a 2-atom Nb cluster on monolayer 1T-HfS2 (lowest form found, unreacted with the surface) was studied in PBEsol (remark: the same calculation in r2SCAN+rVV10 missed its lab check; the program warned about an electronic state), where its per-atom atomisation energy of the adsorbed cluster into gas-phase atoms, leaving the clean slab equals 5.72 eV.
Within r²SCAN on HSE06 geometries, the Hg_Si defect in 4H-silicon carbide in No. 186 (4H polytype, charge -1, spin 1/2, on the hexagonal site of Si, about C1 symmetry, nucleus: C with 3 Si at 1.84 to 1.85 Å and 1 Hg at 2.22 Å, with the most spin) (remark: in a test radical the isotropic part was over 25% off the all-electron value) is found to have a carbon-13 contact hyperfine coupling of 62.4 MHz and a dipolar ¹³C hyperfine coupling constant T (A∥ = a_iso + 2T) of 38.0 MHz.
Within r²SCAN+rVV10, CoCp2 adsorbed on bare TiN(111), ending in Ti (adsorbed without dissociation, 1.08/nm²) (remark: partly dissociated, with a bond stretched by over 18%; may include a change of the slab's magnetic state; the slab's magnetism is unchecked; the slab's magnetism is probably much exaggerated) is found to have a shortest interfacial C-Ti bond, adsorbate C to substrate Ti of 1.98 Å, a shortest interfacial Co-Ti bond, adsorbate Co to substrate Ti of 2.28 Å, a shortest interfacial H-Ti bond, adsorbate H to substrate Ti of 2.08 Å, a largest change in Co–C bond distance upon adsorption of 1.912 Å, a largest change in C-C bond length on adsorption of 0.146 Å and a largest change in C–H bond distance upon adsorption of 0.050 Å.
Within HSE06, Ga on Si's site next to interstitial Mn in diamond cubic Si in Fd-3m (charge 0, spin 2, about Cs symmetry, nucleus: Si with 4 Si at 2.34 to 2.43 Å and 1 Mn at 2.45 Å, 2.45 Å from the atom with the most spin) (remark: the isotropic part lacks core polarization) is found to have an eigenvalue of A(²⁹Si) closest to zero of 15.3 MHz, an intermediate-magnitude principal value of the ²⁹Si hyperfine tensor of 15.9 MHz and a ²⁹Si principal hyperfine coupling constant of largest magnitude of 19.7 MHz.
Within PBE0-D3(BJ)/SMD//B3LYP-D4, the aqueous oxidation of the Si-Si bond of SiH2(NH2)-SiH3 (a cluster model of silicon-rich nitride) by HO2⁻ (3 further explicit waters, etchant at 1 mol/L, multistep oxidation) (remark: this method missed its lab check) is found to have a G(product complex) − G(separated reactants) at 25 °C of -510.0 kJ/mol.
Within LC-ωPBE-D3(BJ)/SMD//B3LYP-D4, the aqueous cleavage of the Si-Ge bond of SiH2(GeH3)-GeH3 (a cluster model of SiGe) by OH⁻ (no further explicit waters, etchant at 1 mol/L, associative path) (remark: this method missed its lab check; with so few waters the separated reactants lie too high, so the etchant seems too reactive) is found to have a G(product complex) − G(separated reactants) at 25 °C of -68.1 kJ/mol.
An O atom (bonded to 3 In at 2.06 to 2.11 Å) in amorphous mixed oxide of indium, gallium and zinc in the atomic proportions 10:1:1 (no defects, quench #5) was studied in r2SCAN (remark: such values missed their lab check; a learned potential made the glass), where its ¹⁷O quadrupolar coupling constant C_Q equals 4.00 MHz and its quadrupole asymmetry parameter η equals 0.36.
The band of the wag of PH2 bonded to P (one mode per cell) at the reacting site after the step PH3(g) + H* → PH2* + H2(g) (at a surface P atom; with one H on each dimer) on H-covered In0.5Ga0.5P(001) (2×2) (cell covering 1.3 square nanometres) was studied in r²SCAN+rVV10 (remark: not checked against measurements; the product may have lower forms), where its I_IR per cell (E ⊥ surface) equals 0.7 km/mol.
Within PBEsol, a random distribution of W on the Al sublattice of copper dialuminide in No. 140 (4% of Al sites, equivalent to 2.9 per 100 total lattice sites) is found to have an atomic RMSD from ideal lattice sites of 0.11 Å and a greatest principal strain in any simulation cell with respect to the perfect crystal of equal volume, uncertain by ≤2 points of 0.9 %.
The S_O defect in corundum-type gallium oxide was studied in r²SCAN with HSE06 band edges (remark: an unsure finite-size correction; the host's gap may be too narrow), where its (5+/4+) CTL above the VBM equals 1.51 eV, its (5+/4+) CTL below the CBM equals 3.12 eV, its (4+/0) CTL above the VBM equals 1.86 eV and its (4+/0) CTL below the CBM equals 2.78 eV.
An O atom (bonded to 2 In and 2 Zn at 1.97 to 2.27 Å) in a-In-Zn-O (cation ratio In:Zn = 1:1) (no defects, quench #5) was studied in HSE06 on r²SCAN geometries (remark: such values missed their lab check; a learned potential made the glass), where its ¹⁷O quadrupolar coupling constant C_Q equals 2.46 MHz.
Within PBEsol on r²SCAN geometries, Ga on N's site in Ti2AlN in P63/mmc (remark: not checked against measurements) is found to have a Ga impurity formation energy, referenced to bulk Ga and N2 of 7.09 eV.
an added sulfur atom in amorphous Ta4N5 (in one cell, at the most stable site, with nearby atoms Ta 2.45, Ta 2.47, Ta 2.53, Ta 2.54, Ta 2.62, N 2.77 Å away) was studied in r2SCAN (remark: a most stable site has a host atom moved to another place, and a lower one may have been missed; a learned potential made the glass), where its Bader effective charge of S equals -1.15 e, its partial atomic volume Ω_S (rough estimate) equals 10.0 Å3 and its largest displacement of any host atom (here N) equals 3.51 Å.
RuO4 adsorbed on Ru/Si-terminated CsCl-type RuSi(110) precovered with 7.2 CH3 per nm² (0.97 nm² of surface per periodic cell) was studied in rev-vdW-DF2 (remark: the surface itself rearranges; an adsorbed state may be short-lived), where its shortest bond from adsorbate Ru to surface Ru equals 2.29 Å, its nearest-neighbour Ru_ads–Si_surf distance equals 2.84 Å, its nearest-neighbour O_ads–Si_surf distance equals 1.68 Å, its nearest-neighbour O_ads–Ru_surf distance equals 2.18 Å and its max. Ru-O bond length (adsorbate) equals 2.23 Å.
Ruddlesden-Popper Sr4Ti3O10 with 1 Sr replaced by Ba per 2 formula units (stress-free, space group Amm2, the ideal Ruddlesden-Popper cell's axes a ≤ b) was studied in LDA (remark: not checked against measurements; includes local shifts around the defects), where its mean Ti polar displacement ⟨u_a⟩ equals 0.000 Å, its avg. Ti polar shift ∥ b equals 0.000 Å, its site-averaged Ti polar displacement δ_c equals 0.001 Å and its ionic dipole moment per unit volume from formal charges equals 0.4 μC cm⁻².
diffusion of the pair of substitutional O and a vacancy on N sites along the Σ13 (31-40) twin boundary in WC-type TaN was studied in PBEsol (remark: not checked against measurements), where its migration barrier along [0001] equals 4.63 eV, its migration barrier along [5-720] equals 5.82 eV, its migration barrier along the easiest direction, referenced to bulk equals 0.97 eV and its migration barrier in the easiest direction minus the bulk's, plus the segregation energy equals -2.79 eV.
Within ωB97X-D3(BJ), the product complex of the gas-phase protolysis ZrH2Cl2 + H2 → ZrH3Cl + HCl (singlet) is found to have a r_H–Cl (bond formed during the reaction) of 1.29 Å and a Mayer bond order for the hydrogen–chlorine bond established in the course of the reaction of 0.94.
Within LAK + Landauer transport, the Σ3 (112)[1-10] symmetric tilt grain boundary in fluorite CoSi2 with P at the Co site (GB solute coverage = 2.89 atoms nm⁻²) (remark: the same calculation in r2SCAN missed its lab check on pure metals' clean boundaries; the solute changed the boundary's structure; may not be converged) is found to have an added area-specific resistance vs. the undoped boundary of 0.41 fΩ m², a specific resistance (resistance × area) of 2.21 fΩ m², a mean electron reflectance of 64.1 % and a Landauer conductance per unit area of 0.2900 ×10¹⁵ S/m².
Within PBEsol ΔSCF on r²SCAN+rVV10 geometries, a Si atom (bonded to 3 Cl and Si) of intact adsorbed Si2Cl6 on clean Ge(100)-p(2×2) with buckled dimers (surface coverage 0.78 nm⁻²) (remark: its lab check passed, but had no case like this; at best metastable, as a reacted form is lower) is found to have a Si 2p3/2 core ionization energy (relative to the vacuum level of the surface with no adsorbate, calibrated using one experimental peak) of 106.55 eV.
C2H5* on Al/Cu-terminated η2-CuAl(001) (b < c < a) (1.23 nm² of surface per periodic cell) was studied in r²SCAN+rVV10//rev-vdW-DF2 (remark: not checked against measurements; the surface itself rearranges; at best metastable in rev-vdW-DF2; a forced packing, past saturation; may be far too high, as forms that rebuild the surface were set aside), where its mean energy of formation per adsorbate from CH4(g) and H2(g) at 9.7 per nm² equals 1.93 eV.
N on O's site next to a vacancy of Al in theta-Al2O3 in C2/m (charge +3, spin 1/2, on the Al site with 4 O at a mean 1.77 Å and the O site with 3 Al at a mean 1.83 Å, about Cs symmetry, nucleus: Al with 6 O at 1.82 to 2.17 Å, 3.08 Å from the atom with the most spin) was studied in r²SCAN on HSE06 geometries (remark: the isotropic part lacks core polarization), where its a_iso(²⁷Al) equals 5.21 MHz and its ²⁷Al dipolar hyperfine coupling b (A_∥ = a_iso + 2b) equals 1.13 MHz.
Within r2SCAN, the V_Au–Mo_Au center in gold (ground-state configuration along the migration path) is found to have a local magnetic moment on the solute atom of 2.5 μ_B and a defect-induced change in total magnetic moment of 3.8 μ_B.
The etch step *MoCl + *Cl → MoCl2(g) (the Mo is an adatom, and takes Cl from the terrace) on Mo(110) with its terrace covered by 3.6 Cl per nm² (simulation cell with a 1.12 nm² cross-section parallel to the surface) was studied in r²SCAN+rVV10, where its r(Mo-Cl) at the TS, bond formed equals 3.01 Å and its minimum possible magnitude of the TS imaginary frequency equals 113 cm-1.
The S_i defect in zirconium disilicide in No. 63 (lowest-energy S defect, S replaces Si by kick-out, CN = 3 Si + 4 Zr, off-lattice displacement of host Si) was studied in r2SCAN, where its shortest S-Si interatomic distance equals 2.42 Å, its shortest S-Zr interatomic distance equals 2.66 Å and its S–vacancy distance (vacancy on the nearest ideal Si site) equals 0.42 Å.